First-principles data

isolated neutral Li–Tc atom pair, lowest electronic state found, positive if the Tc end is positive
functional: scalar-relativistic r2SCAN
dipole moment (0.8 Å apart): 2.81 D
dipole moment (0.9 Å apart): 2.63 D
dipole moment (1 Å apart): 2.36 D
dipole moment (1.1 Å apart): 2.04 D
dipole moment (1.2 Å apart): 1.67 D
dipole moment (1.3 Å apart): 1.14 D

gaseous Re(OH), name: hydroxorhenium
functional: ωB97M-V without VV10//ωB97X-D3(BJ)
dipole moment: 1.42 D